compound  case  theory  remark  initial-state part of the W 4f shift (relative to the mean line inside the monolayer WSe2 without the defect) [eV]  final-state (screening) part of the W 4f shift (relative to the mean line inside the monolayer WSe2 without the defect) [eV]
single-layer WSe₂ with an amorphous HfO₂ overlayer  W atom (bonded to 1 H at 1.86 Å and 5 Se at 2.50 to 2.53 Å; bonded to the added H; 3.1 Å into the monolayer WSe2 from the other interface) at a Se vacancy with added 2 H (charge -1; spin moment 1 μB; 2.0 Å into the monolayer WSe2 from the interface) in a stack  PBEsol ΔSCF on HSE06+D3(BJ) geometries  atoms' shifts narrowly missed their lab check; one small model of the interface  -0.47  0.00